With DFT (r2SCAN), we obtain for Ga3P2As [Imm2, #44] (remark: without LO-TO splitting) an ω_max(Γ) of 377 1/cm.

With DFT (r2SCAN), we obtain for Na2MoO2Te2 [C2/c, #15] an average volume per atom of 28 Å³/atom.

Calculations on La3YO (lanthanum yttrium oxide) [Pm-3m, #221] with DFT (r2SCAN) yield a calculated density of 6.185 g/cc, an average nearest-neighbor distance of 2.812 Å, an a-axis lattice constant of 5.193 Å and an average distance from the Y site to its 12 nearest neighbors of 3.672 Å.

Calculations on intermetallic FeRhCu4 [Amm2, #38] with DFT-PBEsol (remark: without LO-TO splitting) yield an ω_max(Γ) of 264 1/cm.

Calculations on intermetallic AgZr6Al [P4/mmm, #123] with PET-OMat-S (machine-learned potential) yield a lowest zone-centre optic mode frequency (negative when imaginary) of 83.58 1/cm.

With DFT-PBEsol, we obtain for BaC2 (barium dicarbide) [C2/c, #15] a calculated band-gap energy of 2.0 eV.

Calculations on TiNbC2 (titanium niobium carbide) [Pmm2, #25] with optB86b-vdW yield a calculated band-gap energy of 0.0 eV.

Calculations on ScCo3B [Pm-3m] with DFT (r2SCAN) yield an E_form of -0.3 eV/atom.

Calculations on La2TaNb3Ru4 [C222] with PET-OMat-S (machine-learned potential) yield a lowest zone-centre optic mode frequency (negative when imaginary) of 67.98 1/cm.

With hybrid DFT (HSE06), we obtain for TiSi3C4 [Amm2, #38] ((001) biaxial strain, ε = +1%) a calculated band-gap energy of 2.4 eV.

Calculations on In4GeSb2S [I-42m, #121] with DFT-PBEsol yield an average volume per atom of 31 Å³/atom.

Calculations on CaScCu2Pb2 [P-3m1] with hybrid DFT (HSE06) yield a density of states within about 0.2 eV of the Fermi energy of 0.345 states/eV per atom.